Simulation summary

The neutral point defect W$_\text{Mo}$ in W$_{2}$MoSi$_{6}$ in #21 (36-site supercell, all Δμ = 0 relative to the elemental phases) was studied in MACE-MPA-0 (machine-learned potential), where its formation energy equals 0.54 eV. Within revTPSS, the neutral point defect v$_\text{C}$ (next to 6 W) in TaW$_{2}$C$_{3}$ in #187 (24-site supercell, all Δμ = 0 relative to the elemental phases) (remark: doubtful: it includes the strain energy of another functional's geometry) is found to have a formation energy of 2.52 eV. Within PET-MAD-S 1.6 (machine-learned potential), the neutral point defect Ge$_\text{Sb}$ in Ge$_{2}$SbGaTe$_{5}$ in #156 (36-site supercell, all Δμ = 0 relative to the elemental phases) (remark: doubtful: it includes the strain energy of another functional's geometry) is found to have a formation energy of 0.13 eV. Within PBE, the neutral point defect v$_\text{P}$ (site 3 of 6) in In$_{3}$GaAl$_{2}$P$_{6}$ in #156 (36-site supercell, all Δμ = 0 relative to the elemental phases) (remark: doubtful: it includes the strain energy of another functional's geometry) is found to have a formation energy of 1.87 eV. The neutral point defect F$_\text{i}$ in Ga$_{2}$ScN$_{3}$ in #186 (48-site supercell, all Δμ = 0 relative to the elemental phases) was studied in PBE, where its formation energy equals -0.95 eV. Within MACE-MPA-0 (machine-learned potential), the neutral point defect Te$_\text{i}$ in ordered MoS$_{0.75}$Te$_{1.25}$ in #8 (24-site supercell, all Δμ = 0 relative to the elemental phases) (remark: doubtful: it includes the strain energy of another functional's geometry) is found to have a formation energy of 2.70 eV. Within SCAN, the neutral point defect Sn$_\text{Ge}$ (site 5 of 9) in SnGe$_{9}$Si$_{2}$ in #156 (36-site supercell, all Δμ = 0 relative to the elemental phases) (remark: doubtful: it includes the strain energy of another functional's geometry) is found to have a formation energy of 0.33 eV. The neutral point defect O$_\text{i}$ in Mg$_{4}$Ta$_{2}$Se$_{9}$ in #165 (30-site supercell, all Δμ = 0 relative to the elemental phases) was studied in WC (remark: doubtful: it includes the strain energy of another functional's geometry), where its formation energy equals -2.00 eV. The neutral point defect v$_\text{P}$ (site 1 of 2) in Ga$_{4}$NP$_{3}$ in #115 (32-site supercell, all Δμ = 0 relative to the elemental phases) was studied in r²SCAN, where its formation energy equals 3.39 eV. Within PBE+D4, the neutral point defect Te$_\text{Bi}$ (site 3 of 4) in ordered Bi$_{2}$SbTe$_{2.5}$Se$_{0.5}$ in #156 (36-site supercell, all Δμ = 0 relative to the elemental phases) (remark: doubtful: it includes the strain energy of another functional's geometry) is found to have a formation energy of 1.32 eV. A neutral C vacancy (next to 2 Nb and 3 Ta) in TaNbC2 in P-6m2 (48-atom cell, from the pure elements) was studied in PET-OMat-S (machine-learned potential), where its formation energy equals 1.60 eV. Within PBE, the neutral point defect v$_\text{O}$ in CdFeO$_{2}$ in #166 (28-site supercell, all Δμ = 0 relative to the elemental phases) is found to have a formation energy of 2.51 eV. Within PBEsol, the neutral point defect La$_\text{i}$ in LaScSi$_{2}$O$_{7}$ in #5 (33-site supercell, all Δμ = 0 relative to the elemental phases) (remark: doubtful: it includes the strain energy of another functional's geometry) is found to have a formation energy of 3.60 eV. A neutral Al vacancy in Al2S3 in R-3c (40-atom cell, S-rich) was studied in PBEsol, where its formation energy equals 3.28 eV. Within PBE, the neutral point defect v$_\text{As}$ (next to 1 Al and 3 Ga) in GaAl$_{2}$PAs$_{2}$ in #156 (24-site supercell, all Δμ = 0 relative to the elemental phases) (remark: doubtful) is found to have a formation energy of 3.03 eV. The neutral point defect v$_\text{C}$ in cubic diamond (C) (54-site supercell, all Δμ = 0 relative to the elemental phases) was studied in r²SCAN, where its formation energy equals 6.44 eV. Measurements on C (graphite, P63/mmc) find a vacancy formation energy of 7 eV (experimental estimate). A neutral C vacancy in V3CN2 in P-3m1 (24-atom cell, from the pure elements) was studied in PET-OMat-S (machine-learned potential), where its formation energy equals -0.32 eV. The neutral point defect v$_\text{Mo}$ in ordered W$_{0.5}$Mo$_{0.5}$S$_{0.5}$Se$_{1.5}$ in #156 (24-atom supercell at -2% equibiaxial strain parallel to (0001), pure elements as reservoirs) was studied in PBE+D3(BJ), where its formation energy equals 4.98 eV. Within PBE, the neutral point defect v$_\text{Mg}$ in MgO in #166 (-2.4% biaxial (111) strain, 32-atom supercell, Mg-rich conditions) is found to have a formation energy of 8.13 eV. A neutral Cd vacancy (next to 10 Cd and 2 Sn) in Cd5Sn in R32 (24-atom cell, Sn-rich) was studied in LDA (remark: doubtful: it includes the strain energy of another functional's geometry), where its formation energy equals 0.41 eV. Within PW91, the neutral point defect Sn$_\text{Ti}$ (next to 6 N) in Ti$_{2}$SnCN$_{2}$ in #156 (24-site supercell, all Δμ = 0 relative to the elemental phases) (remark: doubtful: it includes the strain energy of another functional's geometry) is found to have a formation energy of 6.95 eV. The neutral point defect v$_\text{In}$ in Li$_{2}$IrIn in #216 (32-site supercell, all Δμ = 0 relative to the elemental phases) was studied in PBEsol, where its formation energy equals 2.82 eV. Within PBE, the neutral point defect v$_\text{K}$ in Ruddlesden–Popper K$_{2}$NiF$_{4}$ (28-site supercell, all Δμ = 0 relative to the elemental phases) (remark: doubtful) is found to have a formation energy of 4.09 eV. Within PET-OMAD-S (machine-learned potential), a neutral P-on-Se antisite in YPbPSe in P4/mmm (32-atom cell, from the pure elements) is found to have a formation energy of 0.92 eV.